Q: What does DFT-PBEsol give for brookite titanium dioxide (remark: doubtful: it includes the strain energy of another functional's geometry)?
A: The ΔH_f is -3.13 eV atom⁻¹.
In experiments on it, the formation enthalpy is -941.8 kJ/mol (brookite, 298 K).

Task: estimate the PET-OMAD-S (machine-learned potential) result for a neutral silicon monovacancy (V_Si) (next to 4 Sn) in orthorhombic ordered Si0.5Sn0.25Ge0.25 (Pmm2) (24-atom host supercell, chemical potentials taken from the elemental phases).
Answer: formation enthalpy 1.14 eV